Simulation summary

Au4Pt (I4/m, no. 87)
functional: AM05
remark: doubtful: it includes the strain energy of another functional's geometry
ΔH_f: 0.04 eV/atom

Al2InZn2 (I4/mmm, no. 139)
functional: PET-OMat-S (machine-learned potential)
ΔH_f: 0.07 eV/atom

NiIr3 (P4/mmm, no. 123)
functional: r2SCAN-L
remark: doubtful: it includes the strain energy of another functional's geometry
ΔH_f: 0.02 eV/atom

Al3Ga3Sb2PAs3 (Cm, no. 8)
functional: PBEsol
ΔH_f: -0.29 eV/atom

Ga2Pt2CaBa (P-3m1, no. 164)
functional: MS0
remark: doubtful: it includes the strain energy of another functional's geometry
ΔH_f: -0.83 eV/atom

Zn2Mg2S3Se (P4/mmm, no. 123)
functional: PET-OMat-S (machine-learned potential)
ΔH_f: -0.90 eV/atom

GaInNi4Zr2 (P-3m1, no. 164)
functional: vdW-DF2
remark: doubtful: it includes the strain energy of another functional's geometry
ΔH_f: -0.34 eV/atom

PtCuAl6 (Pmmm)
functional: PET-OMAD-S (machine-learned potential)
ΔH_f: -0.29 eV/atom

RbK2TiCl6 (R-3)
functional: r2SCAN+D3(BJ)-ATM
remark: doubtful: it includes the strain energy of another functional's geometry
ΔH_f: -2.17 eV/atom

Fe5Cr2 (I4/mmm, no. 139)
functional: PBEsol
ΔH_f: 0.04 eV/atom

CuSr2SO2 (Immm, no. 71)
functional: MS-PBEl
remark: doubtful: it includes the strain energy of another functional's geometry
ΔH_f: -1.61 eV/atom

In2ZnCu2Se4S (Cm, no. 8)
functional: PBEsol
ΔH_f: -0.47 eV/atom